Calculated properties

At the HSE06 level, In₄AlAsN₂Sb₂ (#8) (remark: doubtful: it includes the strain energy of another functional's geometry) shows an energy of mixing from In4AlAs3Sb2 and In4AlN3Sb2 in the Cm structure of 67.01 meV/atom.
At the GAM level, In₄AlAs₂NSb₂ (#8) (remark: doubtful: it includes the strain energy of another functional's geometry) shows an energy of mixing from In4AlAs3Sb2 and In4AlN3Sb2 in the Cm structure of 118.7 meV/atom.